Simulation summary

Task: estimate the r²SCAN result for orthorhombic Ga2Pd5Ge (space group Pbam).
Answer: states at the Fermi level 0.38 per eV per atom

Task: estimate the r²SCAN result for La2Pd2In (space group Cmmm).
Answer: states at the Fermi level 0.61 per eV per atom

Q: What does r²SCAN give for orthorhombic PdAgTe2 (space group Pmma)?
A: The states at the Fermi level is 0.48 per eV per atom.

Task: estimate the r²SCAN result for monoclinic Cr2Mo2V3 (space group C2/m).
Answer: states at the Fermi level 0.68 per eV per atom

Q: What does r²SCAN give for cubic Ta3CaBa4O12 (space group Im-3m)?
A: The states at the Fermi level is 0.27 per eV per atom.

Task: estimate the r²SCAN result for rhombohedral Ir7Ni2La3 (space group R-3m).
Answer: states at the Fermi level 0.91 per eV per atom

Q: What does r²SCAN give for tetragonal Au8Cu4Y (space group I4/mmm)?
A: The states at the Fermi level is 0.29 per eV per atom.

Q: What does r²SCAN give for orthorhombic AlVNb (space group Pnma)?
A: The states at the Fermi level is 0.82 per eV per atom.

Q: What does r²SCAN give for cubic PtNi2Se4 (space group Fd-3m)?
A: The states at the Fermi level is 0.48 per eV per atom.

Q: What does r²SCAN give for triclinic Sn2Au3Ag2 (space group P-1)?
A: The states at the Fermi level is 0.29 per eV per atom.

Task: estimate the r²SCAN result for tetragonal GaCuFe2 (space group P4/mmm).
Answer: states at the Fermi level 0.44 per eV per atom

Q: What does r²SCAN give for orthorhombic Au6AgSb (space group Fmmm)?
A: The states at the Fermi level is 0.27 per eV per atom.